In2AlAs3 (space group I-4m2), As on Al's site by hybrid DFT (HSE06) => (2+/1+) charge transition level above the VBM 0.22 eV, (2+/1+) charge transition level below the CBM 0.91 eV, (1+/0) charge transition level above the VBM 0.60 eV, (1+/0) charge transition level below the CBM 0.52 eV
In₃Au₂AgY₃ (space group P6̄2m, no. 189) by DFT (r2SCAN) => magnitude of C_Q(Au) 208 MHz, highest zero-field quadrupole resonance frequency of the Au nuclei 104 MHz